{"compound": "gallium(III) arsenide (GaAs)", "system": "substitutional Hf impurity at the Ga site (HfGa), neutral charge state with 1 unpaired electron", "method": "r²SCAN", "Hf off-centering distance d_off [Å]": 0.00}